ordered In0.5Ga0.5S, isolated sheet; DFT-r2SCAN; directional harmonic mean hole mass ⟨1/mh*⟩⁻¹ 3.469 mₑ